Relaxed structures from a DFT study of these cases:
- an O vacancy with 2 N in place of 2 O beside it near the interface of amorphous SiO2 on β-Ga2O3(-201)
- an O vacancy near the interface of amorphous SiO2 on β-Ga2O3(-201)

They can include metastable forms and reference structures, such as a clean host or a free molecule. Learned potentials proposed many of the starting structures, and made any amorphous part.

A periodic cell (Ga60N2O153Si33, charge +2), relaxed in r2SCAN:
248
Lattice="10.5862 0 0 0.3246 10.5813 0 0 0 27.0751" pbc="T T T"
Ga 7.987 0.624 0.353
Ga 4.075 6.865 0.375
Ga 10.273 2.904 0.619
Ga 1.755 4.786 0.7
O 9.773 1.129 0.842
O 3.502 5.188 0.92
O 5.814 7.2 0.936
O 8.041 9.431 0.903
O 8.954 6.522 1.019
O 2.053 0.363 1.237
O 1.422 3.056 1.154
Ga 6.367 8.874 1.307
O 10.738 8.905 1.265
O 6.931 1.673 1.401
O 3.01 8.035 1.415
O 4.11 2.417 1.516
O 6.286 4.504 1.494
O 5.124 10.145 1.52
O 9.071 3.866 1.566
O 0.828 6.001 1.701
Ga 0.141 0.111 2.277
Ga 5.326 1.223 2.346
Ga 7.457 3.251 2.308
Ga 4.532 4.142 2.257
Ga 9.023 8.512 2.284
Ga 2.442 2.116 2.436
Ga 6.593 6.155 2.35
Ga 1.434 7.592 2.437
Ga 3.507 9.645 2.414
Ga 9.683 5.482 2.514
O 7.202 8.034 2.986
O 0.774 1.545 3.345
O 1.687 9.359 3.336
O 9.524 10.088 3.284
O 2.977 3.695 3.438
O 7.951 5.331 3.445
O 5.08 5.71 3.407
O 10.028 7.317 3.406
O 3.491 0.786 3.459
O 5.778 2.91 3.451
O 6.365 0.141 3.644
O 8.516 2.308 3.674
O 10.693 4.407 3.737
O 4.529 8.584 3.674
O 2.297 6.572 3.791
Ga 8.034 0.629 4.197
Ga 10.215 2.711 4.223
Ga 1.816 4.855 4.222
Ga 4.023 6.922 4.244
Ga 6.191 9.079 4.254
Ga 1.512 9.488 5.224
Ga 3.396 0.992 5.305
Ga 5.592 3.123 5.263
Ga 7.768 5.26 5.291
Ga 9.922 7.367 5.275
O 3.191 9.897 5.843
O 5.079 1.459 5.878
O 7.269 3.596 5.882
O 9.447 5.702 5.9
O 1.012 7.828 5.851
O 0.03 0.091 6.043
O 6.577 6.479 5.988
O 8.725 8.568 5.988
O 7.876 0.761 6.075
O 2.217 2.188 6.055
O 10.062 2.85 6.096
O 4.435 4.301 6.071
O 1.646 4.968 6.086
O 3.832 7.092 6.088
O 6.012 9.225 6.075
Ga 6.092 0.401 7.116
Ga 0.674 1.609 7.106
Ga 8.297 2.499 7.103
Ga 2.854 3.721 7.061
Ga 10.481 4.599 7.112
Ga 5.04 5.869 7.052
Ga 2.058 6.73 7.063
Ga 7.205 7.971 7.073
Ga 4.218 8.861 7.088
Ga 9.382 10.089 7.066
O 1.087 3.356 8.136
O 3.256 5.463 8.062
O 0.531 6.13 8.14
O 5.447 7.626 8.06
O 2.68 8.253 8.118
O 7.618 9.708 8.078
O 4.844 10.404 8.102
O 9.463 1.266 8.162
O 6.737 1.939 8.172
O 8.928 4.007 8.181
O 1.69 0.546 8.344
O 3.859 2.663 8.332
O 6.087 4.842 8.295
O 8.241 6.881 8.311
O 10.405 8.992 8.273
Ga 5.534 3.18 8.803
Ga 7.77 5.215 8.921
Ga 9.935 7.324 8.858
Ga 1.501 9.448 8.866
Ga 3.377 0.985 8.968
Ga 3.052 5.595 9.883
Ga 5.253 7.794 9.895
Ga 7.487 9.762 9.936
Ga 9.283 1.391 10.038
Ga 0.98 3.434 9.996
O 4.733 6.108 10.386
O 6.981 8.079 10.449
O 9.173 10.232 10.438
O 0.397 1.824 10.616
O 2.639 3.944 10.587
O 5.955 0.3 10.718
O 5.513 3.381 10.692
O 1.991 6.833 10.712
O 9.788 7.369 10.736
O 4.183 9.026 10.668
O 1.315 9.504 10.721
O 3.17 1.208 10.791
O 10.362 4.635 10.804
O 7.635 5.21 10.82
Ga 6.371 1.907 11.529
N 8.217 2.27 11.477
Ga 5.652 5.095 11.612
Ga 0.471 6.222 11.648
Ga 7.973 7.065 11.703
Ga 2.672 8.444 11.683
Ga 10.222 9.231 11.698
Ga 1.465 0.768 11.914
Ga 8.917 4.085 11.869
Ga 3.579 2.842 11.967
Ga 4.743 10.473 11.98
O 6.366 6.458 12.644
O 8.613 8.716 12.552
O 10.37 0.222 12.71
O 4.932 1.664 12.672
O 2.989 10.08 12.674
O 4.246 4.481 12.811
O 0.815 7.885 12.818
O 2.006 2.332 12.926
O 1.389 5.127 12.892
O 3.678 7.356 12.879
O 9.01 5.927 12.984
Ga 9.042 1.432 13.093
O 5.804 9.393 13.247
O 9.717 3.158 13.404
Ga 3.035 5.762 13.371
Ga 0.891 3.531 13.749
Ga 5.37 7.645 13.681
Ga 7.55 9.489 13.842
O 7.774 0.612 14.246
Si 8.636 6.537 14.526
Si 0.827 7.828 14.462
O 7.52 7.737 14.604
O 1.905 6.651 14.929
O 10.008 7.273 15.021
O 1.262 9.268 14.995
O 4.811 7.206 15.334
O 0.985 4.113 15.459
N 8.073 5.301 15.511
O 9.644 0.32 15.705
O 7.786 2.571 15.707
Si 1.697 5.414 16.045
Si 8.197 0.995 16.124
Si 0.822 10.327 16.148
O 3.277 5.105 16.212
O 1.503 1.005 16.336
Si 7.351 4.009 16.258
O 5.747 4.12 16.321
O 6.979 0.018 16.672
O 3.541 2.636 16.709
Si 4.884 7.91 16.752
Si 4.253 4.049 16.949
O 3.987 9.28 16.894
O 6.437 8.247 17.136
O 0.883 6.026 17.271
Si 2.336 1.845 17.445
O 0.785 9.419 17.469
O 8.773 1.456 17.656
Si 6.882 9.594 17.913
O 7.899 3.993 17.961
O 4.268 7 17.961
O 1.398 2.815 18.346
Si 3.937 9.937 18.397
O 3.1 0.874 18.463
O 4.373 4.449 18.52
O 9.141 6.201 18.642
Si 0.191 6.201 18.719
Si 8.384 2.506 18.753
O 5.536 9.972 18.804
O 6.455 6.055 18.87
O 8.151 9.375 18.909
Si 4.832 5.935 19.018
Si 1.131 9.084 19.006
Si 7.859 5.352 19.077
O 2.739 9.187 19.241
O 0.695 7.571 19.355
O 7.002 2.174 19.52
O 9.675 2.855 19.633
O 0.643 4.973 19.638
Si 0.637 3.363 19.672
O 10.667 10.035 19.831
Si 9.093 9.735 20.192
O 7.903 4.722 20.538
O 4.306 6.221 20.5
O 8.131 0.426 20.949
Si 6.911 1.475 21.005
O 1.297 2.98 21.076
O 5.472 0.79 21.256
O 9.123 8.535 21.28
O 3.284 10.233 21.742
Si 7.254 4.261 21.977
Si 4.359 5.611 22.011
O 3.515 2.243 22.133
O 7.27 2.644 22.068
O 5.708 4.709 22.076
Si 4.118 0.761 22.154
Si 2.308 3.286 22.308
O 3.007 4.746 22.27
O 0.86 8.765 22.581
Si 9.794 8.649 22.759
Si 2.149 9.741 22.855
O 8.207 4.929 23.084
O 4.468 6.812 23.074
O 1.191 0.552 23.348
O 9.23 10.011 23.465
O 9.252 7.346 23.561
O 4.561 0.459 23.68
O 1.468 3.076 23.705
Si 8.233 6.191 24.105
O 3.061 9.153 24.051
O 6.704 6.596 24.339
Si 0.894 1.722 24.393
Si 5.201 7.15 24.498
O 9.891 1.612 24.706
Si 4.389 9.878 24.672
O 5.5 8.734 24.778
Si 8.964 0.252 24.858
O 8.75 5.717 25.547
O 7.652 0.736 25.643
O 4.244 6.634 25.675
O 1.597 1.461 25.852
O 9.903 9.713 25.886
O 4.041 10.526 26.122
O 10.793 7.239 26.294
O 1.779 9.391 26.349
Si 2.219 0.197 26.671
O 0.142 4.635 26.711
Si 9.775 6.03 26.728
Si 0.34 8.791 26.68

A periodic cell (Ga60N2O153Si33, charge +3, net moment 1 μB), relaxed in r2SCAN:
248
Lattice="10.5862 0 0 0.3246 10.5813 0 0 0 27.0751" pbc="T T T"
Ga 4.12 6.817 0.347
Ga 8.02 0.585 0.357
Ga 10.323 2.875 0.572
Ga 1.795 4.764 0.683
O 9.801 1.107 0.841
O 3.549 5.145 0.926
O 5.855 7.159 0.911
O 8.079 9.392 0.895
O 8.984 6.503 1.018
O 1.473 3.031 1.145
O 2.082 0.368 1.236
Ga 6.406 8.829 1.274
O 10.772 8.885 1.251
O 6.948 1.625 1.4
O 3.059 7.999 1.378
O 4.175 2.386 1.544
O 9.126 3.834 1.532
O 6.32 4.47 1.476
O 5.169 10.116 1.496
O 0.864 5.983 1.663
Ga 7.497 3.225 2.232
Ga 0.157 0.072 2.261
Ga 4.601 4.199 2.299
Ga 6.673 6.114 2.312
Ga 9.066 8.46 2.264
Ga 5.418 1.121 2.408
Ga 1.488 7.549 2.41
Ga 3.55 9.601 2.372
Ga 2.4 2.075 2.473
Ga 9.732 5.449 2.494
O 7.248 7.981 2.965
O 0.774 1.508 3.346
O 1.751 9.313 3.296
O 9.555 10.047 3.267
O 3.537 0.774 3.428
O 5.716 2.835 3.425
O 3.029 3.649 3.398
O 8.011 5.293 3.432
O 5.159 5.701 3.412
O 10.088 7.283 3.393
O 8.51 2.286 3.632
O 6.421 0.065 3.661
O 0.17 4.372 3.698
O 4.574 8.562 3.661
O 2.36 6.521 3.759
Ga 8.086 0.599 4.184
Ga 10.202 2.706 4.18
Ga 1.871 4.812 4.212
Ga 4.076 6.894 4.233
Ga 6.255 8.994 4.254
Ga 1.587 9.393 5.172
Ga 3.465 0.914 5.294
Ga 5.62 3.061 5.267
Ga 7.809 5.205 5.277
Ga 9.97 7.303 5.259
O 7.306 3.533 5.847
O 1.064 7.759 5.843
O 3.241 9.831 5.84
O 0.098 0.006 5.932
O 5.139 1.383 5.86
O 9.498 5.639 5.876
O 6.631 6.409 6.013
O 8.765 8.503 5.972
O 7.929 0.727 6.053
O 2.296 2.113 6.06
O 10.102 2.807 6.051
O 4.462 4.236 6.063
O 1.701 4.889 6.071
O 3.9 7.019 6.07
O 6.066 9.163 6.073
Ga 0.72 1.537 6.969
Ga 2.121 6.623 7.01
Ga 9.438 10.027 6.964
Ga 6.126 0.364 7.138
Ga 8.321 2.451 7.118
Ga 2.917 3.647 7.105
Ga 10.524 4.54 7.099
Ga 5.097 5.778 7.069
Ga 7.249 7.921 7.098
Ga 4.311 8.783 7.051
O 9.618 1.131 8.014
O 1.12 3.295 8.132
O 8.966 3.959 8.144
O 3.302 5.399 8.06
O 0.578 6.09 8.119
O 5.507 7.567 8.06
O 2.792 8.119 8.075
O 7.671 9.699 8.08
O 4.849 10.353 8.097
O 6.781 1.888 8.174
O 6.109 4.728 8.329
O 8.288 6.836 8.297
O 10.453 8.983 8.275
O 1.621 0.479 8.411
O 3.916 2.587 8.368
Ga 9.975 7.285 8.841
Ga 1.639 9.252 8.807
Ga 7.798 5.165 8.892
Ga 3.378 0.925 8.999
Ga 5.584 3.072 8.963
Ga 10.214 0.642 9.672
Ga 3.087 5.624 9.878
Ga 5.288 7.822 9.894
Ga 7.511 9.914 9.938
Ga 0.965 3.462 9.994
O 4.761 6.13 10.388
O 7 8.197 10.429
O 9.18 10.376 10.542
O 2.622 3.995 10.592
O 4.138 9.033 10.608
O 1.187 9.631 10.582
O 0.424 1.872 10.723
O 2.014 6.92 10.663
O 9.829 7.367 10.708
O 5.974 0.393 10.797
O 3.173 1.213 10.808
O 5.47 3.326 10.832
O 10.383 4.675 10.824
O 7.654 5.292 10.763
Ga 5.658 5.078 11.617
Ga 0.537 6.251 11.622
Ga 7.959 7.086 11.618
N 8.057 2.576 11.728
Ga 2.713 8.428 11.729
Ga 10.221 9.208 11.722
Ga 3.626 2.879 11.942
Ga 8.928 4.253 11.94
Ga 1.539 0.82 12.043
Ga 6.392 1.761 12.009
Ga 4.68 10.468 11.962
O 8.666 8.631 12.54
O 6.381 6.455 12.622
O 10.438 0.201 12.736
O 2.946 10.03 12.681
O 4.771 1.609 12.817
O 0.819 7.921 12.806
Ga 9.139 1.448 12.895
O 4.262 4.493 12.856
O 1.415 5.19 12.922
O 3.706 7.333 12.899
O 2.042 2.397 12.966
O 8.963 5.926 12.999
O 5.743 9.359 13.163
O 9.75 3.157 13.409
O 7.535 0.717 13.509
Ga 3.074 5.763 13.458
Ga 7.508 9.512 13.637
Ga 5.414 7.627 13.719
Ga 0.904 3.582 13.765
Si 8.523 6.6 14.493
Si 0.732 7.877 14.458
O 7.416 7.8 14.583
O 1.834 6.763 14.97
O 9.916 7.284 14.998
O 1.055 9.348 14.994
O 4.765 7.246 15.363
O 0.888 4.211 15.468
N 7.954 5.295 15.478
O 9.339 0.304 15.706
O 7.749 2.526 15.829
Si 1.632 5.5 16.043
O 3.229 5.156 16.11
Si 0.6 10.397 16.136
O 1.216 1.133 16.309
Si 7.271 3.989 16.302
O 5.672 4.084 16.339
Si 8.177 1.098 16.515
O 3.361 2.699 16.67
Si 4.79 7.984 16.763
O 6.881 0.224 16.92
Si 4.144 4.077 16.907
O 3.857 9.332 16.895
O 6.328 8.386 17.161
O 0.866 6.078 17.316
Si 2.136 1.928 17.404
O 0.606 9.534 17.483
O 8.923 1.549 17.882
O 7.866 4.03 17.991
O 4.175 7.071 17.976
Si 6.724 9.68 18.035
O 2.897 0.925 18.388
O 1.258 2.914 18.352
Si 3.771 10.002 18.387
O 4.246 4.508 18.472
O 9.086 6.23 18.64
Si 10.724 6.269 18.744
O 6.371 6.082 18.786
Si 8.397 2.638 18.914
O 5.348 10.044 18.865
Si 4.746 5.974 18.994
Si 0.981 9.181 19.014
O 7.984 9.422 19.03
Si 7.78 5.426 19.076
O 2.586 9.262 19.246
O 0.555 7.67 19.358
O 6.993 2.232 19.575
Si 0.629 3.481 19.738
O 0.635 5.09 19.704
O 9.646 3.028 19.816
O 10.532 10.12 19.862
Si 8.982 9.777 20.273
O 7.782 4.805 20.539
O 4.284 6.223 20.504
O 8.044 0.463 21.053
Si 6.858 1.544 21.066
O 1.363 3.053 21.085
O 5.397 0.904 21.236
O 9.072 8.553 21.326
O 3.242 10.32 21.749
Si 7.208 4.33 22.009
Si 4.334 5.673 22.04
O 7.239 2.715 22.11
O 5.665 4.754 22.149
Si 4.089 0.819 22.189
O 3.497 2.303 22.299
O 2.981 4.825 22.345
Si 2.296 3.36 22.378
O 0.852 8.812 22.573
Si 9.792 8.673 22.781
Si 2.129 9.796 22.864
O 8.206 4.992 23.073
O 4.486 6.903 23.067
O 1.162 0.593 23.388
O 9.225 10.036 23.474
O 9.29 7.373 23.604
O 4.627 0.419 23.66
O 1.395 3.139 23.736
O 3.057 9.199 24.045
Si 8.25 6.227 24.123
Si 0.843 1.771 24.413
O 6.729 6.665 24.351
Si 5.207 7.166 24.514
O 9.842 1.649 24.728
Si 4.385 9.905 24.685
Si 8.95 0.263 24.868
O 5.452 8.737 24.904
O 8.764 5.707 25.552
O 7.633 0.71 25.662
O 4.259 6.552 25.653
O 1.53 1.503 25.885
O 9.924 9.725 25.882
O 3.694 0.05 26.096
O 0.225 7.236 26.278
O 1.796 9.404 26.345
Si 2.197 0.23 26.66
O 0.187 4.618 26.686
Si 9.81 6.014 26.719
Si 0.359 8.788 26.662

A periodic cell (Ga60N2O153Si33, charge +4), relaxed in r2SCAN:
248
Lattice="10.5862 0 0 0.3246 10.5813 0 0 0 27.0751" pbc="T T T"
Ga 4.118 6.843 0.348
Ga 8.034 0.596 0.371
Ga 10.322 2.87 0.592
Ga 1.8 4.757 0.666
O 9.818 1.101 0.85
O 3.55 5.16 0.888
O 5.857 7.169 0.915
O 8.088 9.4 0.906
O 9.002 6.473 1
O 1.466 3.035 1.149
O 2.09 0.337 1.24
Ga 6.409 8.844 1.281
O 10.784 8.862 1.261
O 6.979 1.649 1.419
O 3.06 8.004 1.405
O 4.157 2.395 1.52
O 6.331 4.479 1.494
O 5.17 10.118 1.512
O 9.128 3.827 1.564
O 0.883 5.972 1.684
Ga 0.202 0.082 2.267
Ga 5.371 1.192 2.349
Ga 7.508 3.233 2.313
Ga 4.571 4.127 2.251
Ga 6.639 6.138 2.344
Ga 9.071 8.486 2.282
Ga 2.483 2.093 2.433
Ga 1.475 7.57 2.421
Ga 3.556 9.615 2.405
Ga 9.737 5.45 2.499
O 7.247 7.998 2.975
O 0.834 1.516 3.347
O 1.748 9.329 3.33
O 9.584 10.058 3.271
O 3.027 3.673 3.433
O 8 5.294 3.432
O 5.122 5.686 3.398
O 10.079 7.283 3.393
O 3.55 0.768 3.459
O 5.827 2.889 3.45
O 6.409 0.111 3.642
O 8.567 2.289 3.675
O 0.164 4.391 3.733
O 4.571 8.555 3.673
O 2.336 6.548 3.789
Ga 8.089 0.596 4.16
Ga 10.274 2.692 4.197
Ga 1.872 4.826 4.238
Ga 4.068 6.894 4.247
Ga 6.238 9.042 4.24
Ga 1.599 9.448 5.216
Ga 3.478 0.963 5.307
Ga 5.655 3.103 5.26
Ga 7.836 5.237 5.278
Ga 9.993 7.33 5.263
O 5.157 1.44 5.895
O 7.339 3.571 5.876
O 9.515 5.667 5.898
O 1.08 7.795 5.853
O 3.273 9.87 5.85
O 0.132 0.058 6.039
O 7.959 0.716 6.032
O 6.642 6.441 5.994
O 8.801 8.536 5.976
O 2.344 2.161 6.123
O 10.162 2.829 6.076
O 4.506 4.266 6.098
O 1.726 4.93 6.101
O 3.891 7.051 6.096
O 6.074 9.186 6.068
Ga 8.408 2.46 7.017
Ga 9.468 10.053 7.027
Ga 6.179 0.344 7.073
Ga 0.77 1.577 7.1
Ga 2.958 3.697 7.125
Ga 10.571 4.57 7.105
Ga 5.11 5.831 7.068
Ga 2.131 6.695 7.073
Ga 7.275 7.942 7.059
Ga 4.285 8.829 7.104
O 9.555 1.234 8.087
O 3.319 5.43 8.099
O 0.598 6.102 8.14
O 5.5 7.577 8.069
O 2.733 8.236 8.113
O 7.683 9.676 8.062
O 4.935 10.376 8.126
O 6.912 1.834 8.152
O 1.173 3.331 8.167
O 9.016 3.955 8.191
O 6.175 4.779 8.296
O 8.321 6.879 8.28
O 10.452 9.01 8.31
O 1.771 0.546 8.373
O 4.031 2.668 8.469
Ga 5.769 3.075 8.8
Ga 10.013 7.313 8.834
Ga 7.861 5.213 8.866
Ga 1.573 9.442 8.865
Ga 3.468 0.972 8.98
Ga 9.184 1.489 9.891
Ga 3.11 5.526 9.929
Ga 5.286 7.712 9.909
Ga 7.44 9.798 9.897
Ga 0.986 3.405 10.023
O 4.829 5.978 10.378
O 6.997 8.107 10.442
O 9.054 10.419 10.527
O 2.672 3.872 10.628
O 0.234 1.865 10.653
O 6.334 3.299 10.695
O 7.759 5.373 10.745
O 2.049 6.803 10.709
O 9.877 7.38 10.705
O 4.164 8.911 10.674
O 1.322 9.52 10.716
O 5.936 0.281 10.804
O 3.128 1.157 10.807
O 10.438 4.624 10.927
N 7.708 2.708 11.177
Ga 5.781 5.053 11.637
Ga 8.043 7.072 11.628
Ga 10.205 9.244 11.579
Ga 0.567 6.223 11.695
Ga 2.685 8.341 11.761
Ga 1.448 0.679 11.862
Ga 8.878 4.189 11.882
Ga 4.654 10.397 11.927
Ga 3.507 2.761 12.05
Ga 6.543 1.474 12.096
O 8.698 8.641 12.513
O 6.431 6.429 12.647
O 10.411 0.139 12.722
O 4.834 1.602 12.723
O 2.956 9.995 12.691
O 4.377 4.354 12.751
O 0.813 7.872 12.811
O 1.915 2.275 12.939
O 3.717 7.201 12.929
O 1.532 5.12 12.967
O 9.009 5.875 13.009
O 5.729 9.343 13.189
O 9.643 3.01 13.286
O 7.554 0.659 13.501
Ga 9.299 1.229 13.594
Ga 3.21 5.605 13.586
Ga 7.495 9.408 13.625
Ga 0.819 3.553 13.678
Ga 5.403 7.589 13.714
Si 0.677 7.893 14.447
Si 8.512 6.533 14.517
O 7.406 7.768 14.561
O 1.012 9.389 14.947
O 1.742 6.818 15.029
O 9.855 7.338 14.999
O 0.725 4.187 15.387
O 4.766 7.217 15.367
O 9.385 0.513 15.524
N 7.967 5.282 15.479
O 3.178 5.065 15.689
O 7.685 2.512 15.763
Si 1.529 5.462 15.924
Si 0.62 10.426 16.1
O 5.635 4.041 16.208
Si 7.252 4.017 16.227
O 1.228 1.133 16.325
Si 8.147 1.136 16.486
O 3.269 2.74 16.567
Si 4.099 4.1 16.698
Si 4.787 8.015 16.733
O 3.887 9.392 16.814
O 6.943 0.149 16.852
O 6.335 8.37 17.132
O 0.926 5.905 17.327
Si 2.136 1.961 17.415
O 0.422 9.581 17.427
O 8.927 1.552 17.825
O 7.808 3.987 17.943
O 4.132 7.16 17.961
Si 6.737 9.65 18.015
O 4.092 4.613 18.232
Si 3.782 10.041 18.318
O 2.989 0.991 18.352
O 1.239 2.905 18.373
O 9.061 6.186 18.559
O 6.313 6.027 18.685
Si 10.701 6.218 18.695
O 5.355 10.041 18.818
Si 8.362 2.622 18.877
Si 4.685 5.984 18.901
Si 0.921 9.186 18.933
Si 7.737 5.402 18.998
O 7.979 9.405 19.024
O 2.525 9.328 19.096
O 0.536 7.656 19.218
O 6.973 2.158 19.527
O 0.572 5.088 19.731
O 9.602 3.01 19.784
Si 0.581 3.478 19.751
O 10.515 10.098 19.844
Si 8.971 9.755 20.277
O 4.249 6.142 20.429
O 7.737 4.801 20.471
Si 6.848 1.51 21.044
O 8.044 0.443 21.054
O 1.279 3.046 21.11
O 5.401 0.845 21.233
O 9.069 8.53 21.322
O 3.238 10.272 21.714
Si 7.193 4.323 21.954
Si 4.313 5.637 21.987
Si 4.062 0.8 22.149
O 7.23 2.708 22.051
O 5.647 4.73 22.103
O 3.476 2.289 22.162
O 2.96 4.802 22.311
Si 2.278 3.336 22.357
O 0.847 8.78 22.557
Si 9.79 8.652 22.78
Si 2.124 9.765 22.842
O 8.198 4.987 23.012
O 4.475 6.87 23.012
O 1.166 0.571 23.353
O 9.239 10.019 23.481
O 9.273 7.356 23.598
O 4.54 0.478 23.659
O 1.443 3.1 23.749
O 3.05 9.175 24.028
Si 8.238 6.197 24.093
O 6.709 6.607 24.332
Si 0.884 1.729 24.416
Si 5.206 7.169 24.449
Si 4.381 9.893 24.65
O 9.884 1.619 24.749
O 5.498 8.75 24.744
Si 8.978 0.243 24.878
O 8.76 5.676 25.522
O 4.25 6.655 25.635
O 7.659 0.701 25.669
O 1.596 1.444 25.867
O 9.936 9.702 25.894
O 4.056 10.525 26.111
O 0.227 7.21 26.27
O 1.811 9.362 26.352
Si 2.236 0.178 26.669
O 0.178 4.603 26.689
Si 9.802 5.992 26.691
Si 0.369 8.759 26.67
